Calculated properties

r²SCAN run on cubic AgAl7 (Fm-3m) finished: mean density of states in a window of roughly ±0.2 eV centred on E_F = 0.276 states/eV per atom
MACE-MPA-0 (machine-learned potential) run on tetragonal VCr5Sn2 (P-4m2) finished: arithmetic mean of the Voigt and Reuss shear moduli = 32.30 GPa, Young's modulus E in the Hill approximation = 90.30 GPa, elastic constant C11 = 239.6 GPa, elastic constant C12 = 109.6 GPa, elastic constant C13 = 112.5 GPa, elastic constant C33 = 186.5 GPa
rev-vdW-DF2 run on tetragonal vanadyl arsenate (P4/nmm) finished: theoretical band gap E_g = 1.6 eV
HSE06+D3(BJ) run on rhombohedral yttrium oxyiodide (R-3m) finished: theoretical smallest direct gap = 3.376 eV
TM run on tetragonal Ti2NbAl5 (I4/mmm) finished: E_form = -0.4 eV atom⁻¹
revTPSS run on LaLuO3 (P3m1) (remark: doubtful: it includes the strain energy of another functional's geometry) finished: E_form = -3.5 eV atom⁻¹
WC run on hexagonal Bi3CuSiSe7 (P63) (remark: doubtful: it includes the strain energy of another functional's geometry) finished: E_form = -0.3 eV atom⁻¹
PBEsol run on rhombohedral WMo2Si2C5 (R3m) finished: atomic volume = 12 Å^3/atom
PET-OMat-S (machine-learned potential) run on tetragonal TaMnNiRh (I-4m2), +0.75% strain applied along the [001] axis finished: E_strain = 0.282 meV atom⁻¹, uniaxial stress (tension positive) = 0.877 GPa
LDA run on rhombohedral Rh3Al4 (R-3m) finished: mean density of states in a window of roughly ±0.2 eV centred on E_F = 0.477 states/eV per atom
BLYP run on double perovskite La2FeCoO6 (R-3), under uniaxial strain of -2.25% in the [0001] direction, other dimensions fixed finished: magnetization M = 0.5 Bohr magnetons per atom
optPBE-vdW run on La3InN2 (P63/mmc) finished: atomic volume = 24 Å^3/atom